| Compound | Space group | Method | Remark | Energy of mixing from CoAsS and CoSbS in the Pca21 structure [meV/atom] |
|---|---|---|---|---|
| Co4Sb3AsS4 | P1 | optB88-vdW+U | doubtful: it includes the strain energy of another functional's geometry | 13.28 |
| Co4SbAs3S4 | P1 | DFT-LDA | - | 20.19 |
| Co2SbAsS2 | P21 | optB88-vdW+U | doubtful: it includes the strain energy of another functional's geometry | 16.78 |